{"compound": "model W native-oxide surface (amorphous WO3, 4.1 OH sites/nm²) with respect to amorphous SiO2 (4.1 OH sites/nm²)", "system": "initial uptake of MoCl5 after the inhibitor butylphosphonic acid (100 Pa; a full layer wherever it stays), precursor at 10 Pa", "method": "transition-state theory on optB88-vdW//r2SCAN+rVV10 (no better than guessing on published processes)", "remark": "r2SCAN+rVV10 missed its lab check on sticking probabilities; first steps on ideal surfaces, not a film's selectivity; one patch of a glass that a learned potential made; the limits are for a further step that takes 1 s or no time; the slab has a lower form; this approach missed its lab check on selectivity; uptake on SiO2 is rough; uptake on oxidised W is rough", "lower limit of log10 of the uptake rate on oxidised W over that on SiO2 (250 °C)": -1.9, "lower limit of log10 of the uptake rate on oxidised W over that on SiO2 (400 °C)": -0.8, "lower limit of log10 of the uptake rate on oxidised W over that on SiO2 (550 °C)": -0.2, "upper limit of log10 of the uptake rate on oxidised W over that on SiO2 (250 °C)": 2.3, "upper limit of log10 of the uptake rate on oxidised W over that on SiO2 (400 °C)": 2.4, "upper limit of log10 of the uptake rate on oxidised W over that on SiO2 (550 °C)": 2.1}
{"compound": "polar orthorhombic (Pca21) ZrO2 with Ge on 6.25% of the cation sites", "system": "(001) film at 0% biaxial strain, one quasi-random Zr30Ge2O64 cell, uniform polarization reversal through the tetragonal structure", "method": "r2SCAN+rVV10", "volume per cation site (at the transition state) [Å³]": 33.91, "calculated band gap (at the transition state) [eV]": 4.48}
{"compound": "ferroelectric LiTaO3", "space_group": "R3c", "system": "chlorine replacing oxygen (Cl_O)", "method": "r2SCAN with HSE06 band edges + a polaron self-interaction correction", "remark": "such peaks were too low in GaN; this method missed its lab check on levels", "emission peak if radiative (hole capture at charge 0) [eV]": 4.05}
{"compound": "O-vacancy defect near the interface of an amorphous HfO2 film on amorphous In3GaZn2O8", "system": "1.2 Å into the amorphous In3GaZn2O8 from interface 1, total charge 0, reaction: the O vacancy + H2 → 2 H on its cations", "method": "RPBE + transition-state theory with a kT/h prefactor", "remark": "one path at one site in one model; not checked against measurements", "log10 of the zero-point-corrected forward rate per second (at 125 °C)": -4.9, "log10 of the zero-point-corrected forward rate per second (at 400 °C)": 2.6, "log10 of the zero-point-corrected reverse rate per second (at 125 °C)": -5.6, "log10 of the zero-point-corrected reverse rate per second (at 400 °C)": 2.2}
{"compound": "the reaction Ti(CH3CH(CH3)O)4* → Ti(CH3CH(CH3)O)3(CH3C(CH3)O)* + H* on Al-terminated Al3Ti(110) precovered with 5.9 CH3 per nm²", "system": "1.87 nm² cell", "method": "optB88-vdW//rev-vdW-DF2", "remark": "the same calculation in rev-vdW-DF2 missed its lab check on clean surfaces' barriers; the barrier may be too low, as DFT didn't follow the whole path", "energy of the transition state relative to the gas-phase reactant [eV]": 0.78}
{"compound": "single Ag adatom on θ-TaN(0001), with a full layer of NH in the places of the next N", "system": "unreacted with the surface", "method": "PBEsol", "remark": "the same calculation in r2SCAN+rVV10 missed its lab check; an idealized termination", "binding energy against the free atom (positive if bound) [eV]": 0.51}
{"compound": "La3Ni4Si4", "space_group": "Immm", "system": "r2SCAN structure, axes a < b < c", "method": "PBEsol + Boltzmann transport with a constant mean free path", "remark": "the same calculation in r2SCAN missed its lab check", "apparent carrier density from the size of the mean Hall coefficient at 295 K [×10²² cm⁻³]": 5.68, "Hall mobility at 295 K per nm of mean free path [cm²/(V s)]": 0.746}
{"compound": "OH- and H-passivated Si(100)-2×1 (one of each per dimer, OH lining one side of the row and H the other)", "system": "S atom (bonded to 2 Si of the surface) of adsorbed atomic S, coverage 0.85 per nm²", "method": "r2SCAN ΔSCF on r2SCAN+rVV10 geometries", "remark": "its lab check passed, but had no case like this; a bond of the surface opens", "core-level S 2p3/2 binding energy (from the vacuum level of the adsorbate-free surface, calibrated to one measured line) [eV]": 166.25}
{"compound": "gas-phase dissociative ionization e⁻ + dmap → (CH3)2NCH2CHO⁺ + CH3 + 2 e⁻", "system": "parent molecule: 1-dimethylamino-2-propoxyl radical", "method": "CCSD(T)//ωB97X-D3(BJ)", "remark": "not checked against measurements", "thermochemical threshold energy at 0 K [eV]": 8.29}
{"compound": "gas-phase EI fragmentation pathway MoH(CO)5 + e⁻ → Mo(CO)5 + H⁺ + 2e⁻", "method": "PBE0-D3(BJ)//ωB97X-D3(BJ)", "remark": "not checked against measurements", "thermochemical threshold energy at 0 K [eV]": 15.13}
{"compound": "amorphous In2O3", "system": "In atom (bonded to 6 O; 3.21 Å from the defect) at interstitial H (charge +1; as a hydroxyl; nearest metals In at 2.5 Å, In at 2.5 Å, In at 2.7 Å, In at 2.8 Å and In at 2.9 Å)", "method": "HSE06 on r2SCAN geometries", "remark": "such values missed their lab check, which had only other elements; a learned potential made the glass; the sign means little, as η is near 1", "quadrupole coupling C_Q of ¹¹⁵In [MHz]": -124}
{"compound": "Ru(0001), with a quarter layer of O in hcp hollows (2×2)", "system": "C atom (bonded to 3 H and N; C-N 1.40 Å; one of 3 alike) of intact adsorbed Al(NMe2)3, coverage 0.99 per nm²", "method": "PBEsol ΔSCF on r2SCAN+rVV10 geometries", "remark": "not checked against measurements", "core-level C 1s binding-energy shift (relative to C bonded to 3 H and N in gaseous Al(NMe2)3, after adding the adsorbate-free surface's work function) [eV]": -0.77}
{"compound": "CH3CHOH adsorbed on Mo(110) precovered with 10.7 F per nm²", "system": "1.12 nm² cell", "method": "rev-vdW-DF2", "remark": "the layer rearranges into a higher form than its reference, and a lower one may exist; the layer has a lower arrangement that the search missed", "shortest bond from adsorbate C to surface Mo [Å]": 2.25, "shortest bond from adsorbate H to surface Mo [Å]": 2.17, "shortest bond from adsorbate O to surface Mo [Å]": 2.24, "longest C-H bond length within the adsorbate [Å]": 1.13, "C-C bond length within the adsorbate [Å]": 1.52, "C-O bond length within the adsorbate [Å]": 1.49}
{"compound": "gaseous W(CO)(PH3)", "system": "name: carbonyl(phosphine)tungsten", "method": "ωB97M-V//ωB97X-D3(BJ)", "remark": "not checked against measurements; spin-contaminated", "vertical electron affinity [eV]": 1.07, "adiabatic electron affinity [eV]": 1.13, "anion vertical detachment energy [eV]": 1.20}
{"compound": "wurtzite GaN", "space_group": "P63mc", "system": "nitrogen–gallium divacancy (Vac_N–Vac_Ga), in its lowest form at each charge", "method": "DD-r2SCAN", "remark": "not checked against measurements", "lowest principal value of the elastic dipole (positive if it expands the crystal) (charge 0) [eV]": 7.8, "middle principal value of the elastic dipole (positive if it expands the crystal) (charge 0) [eV]": 10.8, "highest principal value of the elastic dipole (positive if it expands the crystal) (charge 0) [eV]": 11.8}
{"compound": "wurtzite Al0.67Sc0.33N with Ga on 8.33% of the cation sites", "system": "(0001) film at +1% biaxial strain, one quasi-random Al28Sc16Ga4N48 cell, uniform polarization reversal through the layered hexagonal structure", "method": "r2SCAN+rVV10", "remark": "not checked against measurements", "switching barrier [meV per formula unit]": 183.5, "energy of the reversed state relative to the start, with the dopants left in place [meV per formula unit]": 2.4}
{"compound": "bare Cu(111)", "system": "reaction [C5H7N2]* + Ru(tmm)(CO)3 → [C5H7N2]Ru(tmm)(CO)2* + CO (Ru(tmm)(CO)3 = tricarbonyl(trimethylenemethane)ruthenium) at a full inhibitor layer of 1,3-dimethylimidazol-2-ylidene (bound by IMe → C5H7N2* + ½ H2; 3.4 per nm²), 1.48 nm² cell, gas at 10 Pa", "method": "transition-state theory on rev-vdW-DF2//r2SCAN+rVV10", "remark": "not checked against measurements; from a constrained structure, not a true saddle; the final products' energy is unknown; with estimated vibrations", "log10 of the net rate per site in s⁻¹, ignoring competing reactions (150 °C)": -45.8, "log10 of the net rate per site in s⁻¹, ignoring competing reactions (250 °C)": -37.2, "log10 of the net rate per site in s⁻¹, ignoring competing reactions (350 °C)": -31.3}
{"compound": "gas-phase oxidative addition Pt(acac)2 + SiH4 → PtH(SiH3)(acac)2", "system": "acac: acetylacetonate", "method": "transition-state theory with Eckart tunneling on PW6B95-D3(BJ)//ωB97X-D3(BJ)", "remark": "the same calculation in ωB97M-V missed its lab check on rates; may be far slower at low pressure", "log10 of the rate constant in cm³ molecule⁻¹ s⁻¹ (100 °C, high-pressure limit)": -27.9, "log10 of the rate constant in cm³ molecule⁻¹ s⁻¹ (200 °C, high-pressure limit)": -24.5, "log10 of the rate constant in cm³ molecule⁻¹ s⁻¹ (300 °C, high-pressure limit)": -22.3, "log10 of the rate constant in cm³ molecule⁻¹ s⁻¹ (400 °C, high-pressure limit)": -20.8}
{"compound": "reaction Al(N(CH3)2)(CH3)2* → Al(N(CH3)2)(CH3)* + CH3* on Al-terminated γ-TiAl(110)", "method": "RPBE//rev-vdW-DF2", "remark": "this method puts whole depositions too far uphill", "reaction energy (each species adsorbed separately) [eV]": -0.26}
{"compound": "As2Se3", "space_group": "C2/m", "system": "H on Se's site, on the 4i site with 3 As neighbours at a mean 2.64 Å", "method": "HSE06", "remark": "this method missed its lab check", "highest stable charge [e]": 1, "lowest stable charge [e]": -1}
{"compound": "amorphous phase of In-Ga-Zn-O with 2:1:1 cation stoichiometry", "system": "In atom (bonded to 6 O at 2.11 to 2.28 Å), defect-free, quenched sample 1", "method": "r2SCAN", "remark": "such values missed their lab check, which had only other elements; a learned potential made the glass", "quadrupole coupling C_Q of ¹¹⁵In [MHz]": 211, "field-gradient asymmetry η": 0.88}
{"compound": "aqueous conversion of [Ca(NH3)(H2O)7]²⁺ (square antiprismatic, singlet) to [Ca(NH3)(H2O)5]²⁺ (octahedral, singlet)", "system": "balanced by liquid water", "method": "PBE0-D3(BJ)/SMD//B3LYP-D4 with no outer waters", "remark": "not checked against measurements", "standard Gibbs energy change at 25 °C [kJ/mol]": 1.1}
{"compound": "the reaction PF3* → PF2* + F* on Si-terminated MnP-type RhSi(011) (axes b < a < c)", "method": "rev-vdW-DF2", "remark": "not checked against measurements", "reaction energy (each species adsorbed separately) [eV]": -0.85}
{"compound": "dissociation of H from adsorbed BHOC(CH3)(CHC(CH3)(O)), leaving BOC(CH3)(CHC(CH3)(O))* with H* also adsorbed, at Ir(211)", "method": "harmonic transition-state theory on RPBE//rev-vdW-DF2", "log10 of the forward rate constant in s⁻¹ (200 °C)": 10.4, "log10 of the forward rate constant in s⁻¹ (300 °C)": 10.9, "log10 of the forward rate constant in s⁻¹ (400 °C)": 11.3, "log10 of the backward rate constant in s⁻¹ (300 °C, per site at unit coverages)": 1.5}
{"compound": "Si(nPr)(OMe)3 adsorbed on hydroxylated monoclinic HfO2(-111), with 2.3 terminal OH and 2.3 bridging OH per nm²", "system": "coverage 0.76 per nm², intact", "method": "rev-vdW-DF2//r2SCAN+rVV10", "remark": "not checked against measurements", "adsorption energy (negative if bound) [eV]": -1.86}
{"compound": "gaseous CFClBrI", "system": "name: bromochlorofluoroiodomethane", "method": "PBE0-D3(BJ)//ωB97X-D3(BJ)", "vertical ionization energy [eV]": 9.70, "adiabatic ionization energy [eV]": 9.54}
{"compound": "a-InGaZnO4:H_i", "system": "mean over sites", "method": "DD-PBE0", "remark": "a learned potential made the glass; not checked against measurements", "lowest single-hop barrier (charge +1, the proton moves to another O) [eV]": 0.70}
{"compound": "aqueous oxidation of the Si-H bond of Si(OSiH3)2(SiH3)-H (a cluster model of silicon's native oxide) by HO2⁻", "system": "3 further explicit waters, etchant at 1 mol/L, multistep oxidation", "method": "ωB97M-V/SMD//B3LYP-D4", "remark": "this method missed its lab check", "Gibbs energy of the reactant complex relative to the separated reactants (25 °C) [kJ/mol]": 27.5, "Gibbs energy of the intermediate relative to the separated reactants (adduct, 25 °C) [kJ/mol]": -8.7, "Gibbs energy of the second transition state relative to the separated reactants (H-O forms, Si-H breaks, O-O breaks and H transfer, 25 °C) [kJ/mol]": 48.4, "Gibbs energy of the product complex relative to the separated reactants (25 °C) [kJ/mol]": -468.3}
{"compound": "Ta,N-codoped polar orthorhombic Hf0.5Zr0.5O2 (Pca2₁) with Ta on 3.12% of cation sites and N on 1.56% of anion sites", "system": "stress-free, one quasi-random Zr16Hf15TaO63N cell", "method": "HSE06", "remark": "not checked against measurements", "mean optical permittivity": 4.63}
{"compound": "amorphous Ga-Zn oxide (Ga:Zn = 5:1)", "system": "O atom (bonded to 2 Ga and 2 Zn; 3.36 Å from the defect) at interstitial H (charge -1; as a hydroxyl; nearest metals Ga at 2.3 Å, Zn at 2.8 Å, Ga at 3.0 Å, Ga at 3.1 Å and Ga at 3.1 Å)", "method": "r2SCAN", "remark": "not checked against measurements; a learned potential made the glass; metals trap two of the electrons, and in HSE06 such forms are almost never as stable as charge +1; without the cell's charged background, about 0.2 eV higher per unit of positive charge; with the core hole its sign may differ", "initial-state O 1s binding-energy shift (relative to its element's mean in the defect-free film) [eV]": -0.11, "initial-state O 1s binding-energy shift (relative to the same atom without the defect) [eV]": -0.20}
{"compound": "reaction Rh(cyclo[CH2CHCHCHCHCH])(EtCp)* → Rh(EtCp)* + cyclo[CH2CHCHCHCHCH]* on Rh(211)", "method": "RPBE//rev-vdW-DF2", "remark": "this method puts whole depositions too far uphill; a bond is so stretched that an adsorbate may be little more than its pieces", "reaction energy (each species adsorbed separately) [eV]": -0.54}
{"compound": "Sc-doped polar orthorhombic Hf0.5Zr0.5O2 (Pca2₁) with Sc on 6.25% of cation sites and charge-compensating vacancies on 1.56% of O sites", "system": "(111) film at 0% biaxial strain, one quasi-random Hf15Zr15Sc2O63 cell, uniform polarization reversal through the tetragonal structure", "method": "HSE06 on r2SCAN+rVV10 geometries", "calculated band gap (at the transition state) [eV]": 5.48}